DFT results

With HSE06, we obtain for an O interstitial adjacent to a C interstitial in diamond cubic Si (Fd$\bar{3}$m) (charge +1, spin 1/2, about Cs symmetry, nucleus: Si with 4 Si at 2.32 to 2.36 Å, 3.42 Å from the atom with the most spin, mean of 2 alike) (remark: sensitive to the k-mesh; rough, as it's sensitive to the k-mesh; the isotropic part lacks core polarization) an A$_{iso}$(²⁹Si) of -26.2 MHz and an anisotropic ²⁹Si hyperfine constant b (A∥ = a + 2b) of -5.37 MHz.